Computed values

With PBEsol ΔSCF on r2SCAN+rVV10 geometries, we obtain for a surface Ti atom (bonded to 5 O, and to Cl of the adsorbate; 0.7 Å below the adsorbate-free surface's top heavy atom; one of 2 alike) beside intact adsorbed TaCl5 on pristine anatase TiO2(101) (coverage 0.86 per nm²) (remark: its lab check passed, but had no case like this; less sure, as electrons probably drifted into a level that the hole pulls down; less sure for a transition metal in a compound) a XPS chemical shift of Ti 2p3/2 from the substrate component of -0.11 eV.
With r2SCAN ΔSCF on r2SCAN+rVV10 geometries, we obtain for a surface Ti atom (bonded to 8 Si, and to Cl of the adsorbate; 0.1 Å above the adsorbate-free surface's top heavy atom; one of 2 alike) beside reacted PCl3 (split into P (on Si and Ti) and 3 × Cl (on Ti)) on clean C54-TiSi2(001) slab (coverage 0.64 per nm²) (remark: its lab check passed, but had no case like this; the thin slab distorts; the surface is metastable, as it has a lower form; other products may be lower) a XPS chemical shift of Ti 2p3/2 from the substrate component of 0.88 eV, a Ti 2p3/2 initial-state shift vs. the substrate line of 1.10 eV and a relaxation contribution to the Ti 2p3/2 chemical shift with respect to the substrate peak of -0.22 eV.